compound; symmetry; system; method; remark; result
diamond-cubic Ge; -; As–C defect pair (As_Ge–C_Ge), net spin 1 μB at charge 0 and 0 μB at charge -1; HISS; "the pair isn't bound at some charges; such barriers missed their lab check, and real ones can be far lower"; "classical activation energy for electron capture at charge 0, from the CC diagram 0.00 eV; Marcus electron-capture barrier, q = 0 0.00 eV; ΔE_b for h⁺ capture (Marcus), initial charge state -1 0.80 eV"
monoclinic HfO2; -; Zr–Zr defect pair (Zr_Hf–Zr_Hf), net spin 0 μB at charge 0 and 1 μB at charge -1; HISS; such barriers missed their lab check, and real ones can be far lower; classical activation energy for electron capture at charge 0, from the CC diagram 0.08 eV
BN; F-43m; Fe on B's site, net spin 0 μB at charge +1 and 1 μB at charge 0, in a metastable form at charge 0; r²SCAN; such barriers missed their lab check, and real ones can be far lower; "classical activation energy for hole capture at charge 0, from the CC diagram 0.85 eV; ΔE_b for h⁺ capture (Marcus), initial charge state 0 0.74 eV"
3C-SiC; -; Si self-interstitial, net spin 1 μB at charge +1 and 0 μB at charge 0; HISS; "one charge is never the lowest (negative U); such barriers missed their lab check, and real ones can be far lower"; "classical activation energy for electron capture at charge +1, from the CC diagram 0.28 eV; Marcus electron-capture barrier, q = +1 0.18 eV; ΔE_b for h⁺ capture (Marcus), initial charge state 0 1.73 eV"
corundum (Al2O3); -; In on the Al site, net spin 1 μB at charge -1 and 0 μB at charge -2; DD-r²SCAN; "one charge is never the lowest (negative U); such barriers missed their lab check, and real ones can be far lower"; "classical activation energy for electron capture at charge -1, from the CC diagram 0.00 eV; Marcus electron-capture barrier, q = -1 0.00 eV"
β-Si3N4; -; Al–H defect pair (Al_Si–H_i), net spin 0 μB at charge 0 and 1 μB at charge -1, in a metastable form at charge 0; HSE; "a lower electronic state was found; one charge is never the lowest (negative U); the carrier changes its orbital on the way; one vibration describes it poorly; such barriers missed their lab check, and real ones can be far lower"; classical activation energy for hole capture at charge -1, from the CC diagram 0.00 eV
diamond cubic Si; Fd-3m; Sn on Si's site next to interstitial Cl, net spin 0 μB at charge +1 and 1 μB at charge 0; DD-r²SCAN; "the pair isn't bound at some charges; from an extrapolated curve; such barriers missed their lab check, and real ones can be far lower"; classical activation energy for electron capture at charge +1, from the CC diagram 0.05 eV
β-Ga2O3; C2/m; Hf on Ga's site next to a vacancy of Ga, on the Ga site with 4 O neighbours at a mean 1.84 Å and the Ga site with 4 O neighbours at a mean 1.84 Å, net spin 2 μB at charge 0 and 1 μB at charge -1; r²SCAN; "it has rearranged away from the named sites; one charge is never the lowest (negative U); the host also self-traps holes; from an extrapolated curve; such barriers missed their lab check, and real ones can be far lower"; "classical activation energy for hole capture at charge -1, from the CC diagram 0.00 eV; ΔE_b for h⁺ capture (Marcus), initial charge state -1 0.00 eV"
tetragonal SrTiO3; I4/mcm; Mg on Ti's site, net spin 0 μB at charge 0 and 1 μB at charge -1, in a metastable form at charge -1; HSE; "one charge is never the lowest (negative U); one vibration describes it poorly; depends on the cell's size; may include a distortion of the host itself; from an extrapolated curve; such barriers missed their lab check, and real ones can be far lower"; "classical activation energy for electron capture at charge 0, from the CC diagram 0.29 eV; Marcus electron-capture barrier, q = 0 0.20 eV; classical activation energy for hole capture at charge -1, from the CC diagram 0.57 eV; ΔE_b for h⁺ capture (Marcus), initial charge state -1 0.58 eV"
rutile TiO2; -; Mo on the Ti site, net spin 1 μB at charge +1 and 2 μB at charge 0; r²SCAN; "depends on the cell's size; from an extrapolated curve; such barriers missed their lab check, and real ones can be far lower"; "classical activation energy for electron capture at charge +1, from the CC diagram 0.03 eV; Marcus electron-capture barrier, q = +1 0.04 eV"
m-ZrO2; -; La on the Zr site, net spin 2 μB at charge +1 and 1 μB at charge 0; HSE; "the same atoms are lower as another defect; the host also self-traps holes; from an extrapolated curve; such barriers missed their lab check, and real ones can be far lower"; "classical activation energy for hole capture at charge 0, from the CC diagram 0.13 eV; ΔE_b for h⁺ capture (Marcus), initial charge state 0 0.16 eV"
bixbyite In2O3; No. 206; N interstitial, net spin 1 μB at charge +4 and 0 μB at charge +3, in a metastable form at charge +3; r²SCAN; "the same atoms are lower as another defect; the carrier changes its orbital on the way; one charge would lose its carrier to a band; the host also self-traps holes; such barriers missed their lab check, and real ones can be far lower"; classical activation energy for hole capture at charge +3, from the CC diagram 0.61 eV
hexagonal La2O3; P-3m1; vanadium (V, which isn't a vacancy) on La's site, net spin 0 μB at charge +2 and 1 μB at charge +1; HSE; "from an extrapolated curve; such barriers missed their lab check, and real ones can be far lower"; classical activation energy for electron capture at charge +2, from the CC diagram 0.33 eV
quartz (SiO2); No. 154; Zr–vacancy defect pair (Zr_Si–V_Si), net spin 1 μB at charge -1 and 0 μB at charge -2; r²SCAN; "the same atoms are lower as another defect; it has rearranged away from the named sites; from an extrapolated curve; such barriers missed their lab check, and real ones can be far lower"; classical activation energy for hole capture at charge -2, from the CC diagram 1.93 eV
HfZrO4; No. 7; Y–H defect pair (Y_Zr–H_i), net spin 1 μB at charge -1 and 0 μB at charge -2, in a metastable form at charge -1; HSE; "one charge is never the lowest (negative U); the host also self-traps holes; such barriers missed their lab check, and real ones can be far lower"; "classical activation energy for hole capture at charge -2, from the CC diagram 0.13 eV; ΔE_b for h⁺ capture (Marcus), initial charge state -2 0.01 eV"
wurtzite GaN; -; Mg–vacancy defect pair (Mg_Ga–V_N), net spin 0 μB at charge +2 and 1 μB at charge +1; HISS; "one charge is never the lowest (negative U); from an extrapolated curve; such barriers missed their lab check, and real ones can be far lower"; classical activation energy for electron capture at charge +2, from the CC diagram 0.79 eV
wurtzite AlN; No. 186; Re on the Al site, net spin 1 μB at charge +1 and 0 μB at charge 0; r²SCAN; "from an extrapolated curve; such barriers missed their lab check, and real ones can be far lower"; classical activation energy for hole capture at charge 0, from the CC diagram 1.47 eV
zinc-blende GaAs; No. 216; S–H defect pair (S_As–H_i), net spin 0 μB at charge +2 and 1 μB at charge +1, in a metastable form at charge +2; HISS; "one charge is never the lowest (negative U); the pair isn't bound at some charges; such barriers missed their lab check, and real ones can be far lower"; "classical activation energy for hole capture at charge +1, from the CC diagram 0.02 eV; ΔE_b for h⁺ capture (Marcus), initial charge state +1 0.00 eV"